* HfO2, orthorhombic Pbca, antipolar, V_O site fraction 3.12%, uncompensated, clamped to the polar phase's (111) plane at 0% biaxial strain, in its own lowest orientation, Hf32O62 cell: r2SCAN+rVV10 volume/cation 32.82 Å^3, average in-plane stress (positive = tensile, negative = compressive) 0.8 GPa
* cation-codoped polar orthorhombic HfO2 containing Y (9.38% of cation sites) and V (9.38% of cation sites), stress-free, one quasi-random Hf26Y3V3O64 cell, lowest unconstrained path found for polarization reversal in 32 formula units: r2SCAN+rVV10 volume per cation site (TS) 33.88 Å^3, theoretical VBM–CBM gap (at the transition state) 2.34 eV
* polar orthorhombic (Pca21) Hf0.5Zr0.5O2 with La on 3.12% of the cation sites and P on 3.12% of the cation sites, stress-free, one quasi-random Hf15Zr15LaPO64 cell, lowest unconstrained path found for polarization reversal in 32 formula units: r2SCAN+rVV10 volume per cation site (TS) 33.93 Å^3, theoretical VBM–CBM gap (at the transition state) 4.28 eV
* antipolar orthorhombic (Pbca) Hf0.5Zr0.5O2 with Se on 6.25% of the anion sites, stress-free, one quasi-random Hf16Zr16O60Se4 cell: r2SCAN+rVV10 (remark: the antipolar phase is strongly distorted) volume/cation 34.88 Å^3
* wurtzite GaN with Mg on 8.33% of the cation sites and Si on 8.33% of the cation sites, (0001) film at +2% biaxial strain, one quasi-random Ga40Mg4Si4N48 cell: r2SCAN+rVV10 volume/cation 23.11 Å^3, lattice constant ratio (c/a) 1.579, internal parameter u averaged over the cell 0.3820, average in-plane stress (positive = tensile, negative = compressive) 8.0 GPa
* non-polar orthorhombic (Pbcn) HfO2 with La on 12.5% of the cation sites and compensating vacancies on 3.12% of the O sites, with the dopants clustered on neighbouring sites, stress-free, Hf28La4O62 cell: r2SCAN+rVV10 volume/cation 36.98 Å^3
* cation-codoped polar orthorhombic ZrO2 containing Sr (6.25% of cation sites) and Nb (12.5% of cation sites), stress-free, one quasi-random Zr26Nb4Sr2O64 cell, lowest unconstrained path found for polarization reversal in 32 formula units: r2SCAN+rVV10 volume per cation site (TS) 34.35 Å^3, theoretical VBM–CBM gap (at the transition state) 3.53 eV
* Li-Ta co-doped wurtzite GaN with 8.33% Li and 8.33% Ta on the cation sites, stress-free, one quasi-random Ga40Li4Ta4N48 cell, uniform polarization reversal through the layered hexagonal structure: r2SCAN+rVV10 volume per cation site (TS) 22.44 Å^3, transition-state c/a ratio 1.402, theoretical VBM–CBM gap (at the transition state) 1.51 eV
* polar o-phase of ZrO2 (Pca2₁), (011) film at -2% biaxial strain, uniform polarization reversal with oxygen crossing the cation planes, through Pbcm: r2SCAN+rVV10 volume per cation site (TS) 32.53 Å^3, theoretical VBM–CBM gap (at the transition state) 4.58 eV
* rock salt ZnS with Ca on 25% of the cation sites, stress-free, one quasi-random Zn36Ca12S48 cell: r2SCAN+rVV10 volume/cation 37.32 Å^3
* polar o-Hf0.5Zr0.5O2 co-doped with cation-site Sc (3.12%) and anion-site F (1.56%), stress-free, one quasi-random Zr16Hf15ScO63F cell: r2SCAN+rVV10 volume/cation 33.50 Å^3, average polar anion displacement relative to the fluorite structure 0.286 Å
* polar o-ZrO2 co-doped with cation-site Nb (6.25%) and anion-site N (3.12%), stress-free, one quasi-random Zr30Nb2O62N2 cell, uniform polarization reversal with the polar and spacer layers swapping roles: r2SCAN+rVV10 (remark: the band's highest image may be no saddle; another path to the same state is lower) volume per cation site (TS) 36.51 Å^3, theoretical VBM–CBM gap (at the transition state) 3.85 eV
* zinc blende ZnO with Sc on 12.5% of the cation sites and compensating vacancies on 6.25% of the cation sites, stress-free, one quasi-random Zn39Sc6O48 cell: r2SCAN+rVV10 volume/cation 23.28 Å^3
* Sc-doped antipolar orthorhombic Pbca HfO2 with 6.25% Sc on the cation sites and 1.56% charge-compensating O vacancies on the O sites, clamped to the polar phase's (001) plane at -2% biaxial strain, in its own lowest orientation, one quasi-random Hf30Sc2O63 cell: r2SCAN+rVV10 volume/cation 32.89 Å^3, average in-plane stress (positive = tensile, negative = compressive) -0.3 GPa
* Er-doped polar orthorhombic Hf0.5Zr0.5O2 (Pca2₁) with Er on 6.25% of cation sites and charge-compensating vacancies on 1.56% of O sites, (001) film at 0% biaxial strain, one quasi-random Hf15Zr15Er2O63 cell, lowest unconstrained path found for polarization reversal in 32 formula units: r2SCAN+rVV10 (remark: 4f levels left out) volume per cation site (TS) 33.93 Å^3, theoretical VBM–CBM gap (at the transition state) 4.10 eV
* Y-doped antipolar orthorhombic Pbca HfO2 with 6.25% Y on the cation sites and 1.56% charge-compensating O vacancies on the O sites, clamped to the polar phase's (111) plane at +3% biaxial strain, in its own lowest orientation, one quasi-random Hf30Y2O63 cell: r2SCAN+rVV10 volume/cation 34.55 Å^3, average in-plane stress (positive = tensile, negative = compressive) 10.3 GPa